Calculated properties

compound & space group & system & theory & remark & ionisation energy [eV] & lab value \\
\hline
M-type TaYO$_{4}$ & - & (110) facet, 9.5 Å film & r2SCAN+rVV10 & - & 5.51 & - \\
Sn$_{3}$AsTe$_{2}$ & - & film with its surfaces parallel to the (110) planes, about 12 Å thick (on the ordered crystal's own axes), with Hf for the outermost Sn & r²SCAN & - & 3.86 & - \\
B1 PbTe & - & (110) facet, 13.7 Å film & PBEsol & - & 4.74 & PbTe (Fm-3m): ionisation energy 5 eV (sum of gap and electron affinity) \\
NaBGeO4 & I-4 & (100) surface, 4.8 Å film & vdW-DF-cx & - & 5.79 & - \\
SrLaAuSTe2 & Cmcm & (010) surface, 14.4 Å film & PBEsol+D3(BJ) & - & 3.48 & - \\
Al2B4N5P & R3 & sheet, 2 layers & r2SCAN+D3(BJ) & doubtful & 5.55 & - \\
Bi$_{2}$RbCsS$_{4}$ & No. 5 & (100) facet, 7.8 Å film & PBEsol & - & 4.24 & - \\
SnAg$_{2}$RaS$_{4}$ & No. 23 & (010) facet, 10.8 Å film & SCAN+rVV10 & - & 5.71 & - \\
Na2AgPO4 & I-42m & (100) surface, 7.2 Å film & PBEsol & - & 3.87 & - \\
BaLaNO & R3m & (11-20) surface, 7.5 Å film & PBEsol & - & 2.19 & - \\
Pb3Sn2S3Se2 & I4mm & (100) surface, 8.4 Å film & optPBE-vdW & - & 4.67 & - \\
BaTeO$_{4}$ & No. 14 & (001) facet, 13.5 Å film & LAK & - & 5.61 & - \\